First-principles data

[PBE] CoMnB₂ (Pmn2₁): D_calc = 6.994 g/cm³, ⟨dNN⟩ = 1.968 Å, cell parameter a = 3.021 Å, unit-cell parameter b = 5.308 Å, c-axis length = 4.011 Å, ⟨d⟩ from the Mn site to its 7 NNs = 2.172 Å
[PBE0] Cs2PtH3F3 (Fmm2): calculated lowest direct bandgap = 4.992 eV
[PBE+D3(BJ)] Te-I: cell parameter a = 4.312 Å, c-axis length = 5.973 Å, D_calc = 6.609 g/cm³, ⟨dNN⟩ = 2.915 Å, minimum distance from Te to its nearest neighbors = 2.915 Å, longest center-to-vertex distance in the Te coordination polyhedron = 2.915 Å; vs measured: a = 4.457, c = 5.927 Å (trigonal (A8)), density = 6.24 g/cm³ (hexagonal (trigonal symmetry), 298 K)
[PBE+U] Cu₃Gd₃Sb₄ (I4̄3d): ΔEf = -0.72 eV/atom
[MACE-MPA-0 (machine-learned potential)] TiHfPb₂O₆ (P4mm): volume = 14.0 A^3/atom
[PBEsol] HfSn5N8 (I-4): volume = 15.0 A^3/atom
[PBE+U] MnTeO3F (P21/c): volume = 14.0 A^3/atom
[MACE-MPA-0 (machine-learned potential)] Ta₃NbO₈ (P4/mmm): ΔEf = -2.52 eV/atom
[PBEsol] Ca₂SrF₆ (I4/mmm), +3% [100] uniaxial strain, lateral dimensions fixed: energy relative to the unstrained structure = 4.002 meV per atom, tension-positive uniaxial stress = 3.518 GPa
[rev-vdW-DF2] NbMo3Te8 (P-6m2) (remark: doubtful): mean density of states in a window of roughly ±0.4 eV centred on EF = 0.282 states/eV per atom
[MACE-MPA-0 (machine-learned potential)] NiPd₂Co₂Fe₅ (Amm2) (remark: without LO-TO splitting): highest optical phonon frequency at Γ = 272 1/cm
[PBE+D3] BiSbN₂F₂, two-dimensional crystal, same cell size and shape as BiAsN₂F₂: ionization potential (IP) = 5.97 eV